Simulation summary

Task: estimate the r²SCAN+SOC result for Tl on the Zn site ($\mathrm{Tl_{Zn}}$) in InGaZnO$_4$ (R3m) (on 1 of 4 sublattice sites).
Answer: ΔE$_{sub}$ 3.22 eV

Q: What does BEEF-vdW give for a neutral Ge vacancy in SrCoRuGe2 (I-4m2) (25-atom cell, from the pure elements) (remark: doubtful: it includes the strain energy of another functional's geometry)?
A: The E$_f$ is 2.51 eV.

Q: What does HISS give for Mg3Y3Pt2Al (P31m)?
A: The average DOS within approximately ±0.4 eV of the Fermi level is 0.565 states/eV per atom.

Task: estimate the r²SCAN+D3(BJ) result for the (010) surface of In2AlNP2 (Imm2) (7.9 Å film).
Answer: CBM depth below vacuum 4.14 eV

Task: estimate the r²SCAN result for EuHg$_3$ (P6$_3$/mmc) (remark: not the ground state).
Answer: mean atomic volume 25.9 Å3/atom

Task: estimate the HISS result for a (100) film of MnAl$_3$ (approximately 9 Å thick, with Ga on the outermost Al sites).
Answer: net magnetic moment μ 0.73 μB per atom

Q: What does vdW-DF2 give for a neutral Nb vacancy defect ($\mathrm{Vac_{Nb}}$) (site 6 of 8) in Nb$_4$AsP$_3$ (Pm) (32-atom simulation cell, with respect to the elemental phases) (remark: doubtful: it includes the strain energy of another functional's geometry)?
A: The E$_f$ is 2.84 eV.

Task: estimate the r²SCAN+rVV10 result for a (010)-oriented β-NaGaO$_2$ surface (t$_{film}$ = 10.8 Å).
Answer: CBM depth below vacuum 3.10 eV

Task: estimate the HSEsol result for a sheet of InAsS$_3$.
Answer: calculated maximum bandgap in the neighbourhood of the Fermi energy 1.605 eV and calculated occupied-unoccupied gap 1.605 eV

Task: estimate the HSE result for ScAg$_2$InO$_4$ (P-3m1).
Answer: a-axis length 3.255 Å, unit cell dimension c 12.48 Å, mass per unit volume 6.371 g/cm^3, average distance from each atom to its closest neighbor 2.095 Å and min. internuclear distance 2.073 Å

Task: estimate the r²SCAN result for F on the O site ($\mathrm{F_{O}}$) (site 2 of 3) in Sr$_2$TiPbO$_6$ (P2$_1$/c) (on 1 of 24 sublattice sites).
Answer: a-axis length 5.746 Å, b 5.785 Å, unit cell dimension c 9.924 Å, average bond length at the dopant site (2 nearest neighbors) 2.234 Å and volume change per atom 1.755 %

Q: What does HSE give for a (100)-oriented HgZn$_4$S$_4$Se surface (Imm2) (t$_{film}$ = 7.8 Å)?
A: The VBM depth below vacuum is 6.27 eV.

Q: What does GGA-PBEsol give for a (11-20)-oriented Be$_2$Hf surface (P6/mmm) (t$_{film}$ = 7.5 Å)?
A: The electron work function is 4.35 eV.

Task: estimate the HSE result for Cl on the S site ($\mathrm{Cl_{S}}$) (site 2 of 3) in InGaS$_3$ (P6$_1$) (on 1 of 18 sublattice sites).
Answer: a-axis length 6.845 Å, unit cell dimension c 18.35 Å, average bond length at the dopant site (3 nearest neighbors) 2.808 Å and volume change per atom 2.061 %

Task: estimate the HSE result for a (111)-oriented cubic Pu$_3$Ga surface (t$_{film}$ = 5.1 Å) (remark: not the ground state).
Answer: net magnetic moment μ 4.41 μB per atom

Q: What does HSE give for Zn on the Ag site ($\mathrm{Zn_{Ag}}$) in AgCu$_6$ (R-3) (on 1 of 4 sublattice sites)?
A: The ΔE$_{sub}$ is -0.63 eV.

Task: estimate the HSE result for Ag$_5$Cu (Amm2).
Answer: calculated energy band gap 0.00 eV

Q: What does HSE give for a (100)-oriented CsAlTe$_2$ surface (C2/c) (t$_{film}$ = 11.1 Å)?
A: The calculated energy band gap is 2.51 eV.

Q: What does GGA-PBEsol give for Pt$_6$Ge$_3$Si (C2/m)?
A: The average DOS within approximately ±0.4 eV of the Fermi level is 0.355 states/eV per atom.

Task: estimate the MACE-MPA-0 (machine-learned potential) result for Mg$_4$Co (C2/c).
Answer: mean atomic volume 19.6 Å3/atom

Q: What does HSE give for a neutral In-on-Sb antisite defect ($\mathrm{In_{Sb}}$) (next to 4 In) in In$_3$AlAs$_2$Sb$_2$ (Pmm2) (32-atom simulation cell, with respect to the elemental phases) (remark: doubtful: it includes the strain energy of another functional's geometry)?
A: The E$_f$ is 1.71 eV.

Task: estimate the HSE result for a (110)-oriented Co$_3$In$_2$O$_8$ surface (C2/m) (t$_{film}$ = 9.9 Å) (remark: doubtful).
Answer: CBM depth below vacuum 4.64 eV

Q: What does LDA give for a neutral Se vacancy defect ($\mathrm{Vac_{Se}}$) (next to 6 Sc) in CaSc$_4$Se$_5$ (C2/m) (30-atom simulation cell, with respect to the elemental phases) (remark: doubtful: it includes the strain energy of another functional's geometry)?
A: The E$_f$ is 4.39 eV.

Task: estimate the HLE17 result for a sheet of HfSn$_2$PtSe$_8$ (Cm) (1 monolayer).
Answer: calculated energy band gap 1.02 eV